* BiAlSe (P21/m), at 300 K: r²SCAN+rVV10 median velocity of phonons carrying heat along the best-conducting direction 1.4 km s⁻¹, median relaxation time τ of the heat carriers in the direction of maximum thermal conductivity 15 ps